DFT results

the reaction CCHCHCHCO* → CHCHCHC* + CO* on Rh(111) by r2SCAN+rVV10//rev-vdW-DF2 (remark: the same calculation in rev-vdW-DF2 missed its lab check; the slab's lower magnetic state isn't used) → activation energy from the adsorbed reactant 0.77 eV
surface reaction cyclo[CCCH2CH2CCCHCH](a) → CCH2CH2CCCHCHC(a) on the Ru(0001) facet by RPBE//rev-vdW-DF2 → activation energy from the adsorbed reactant 0.56 eV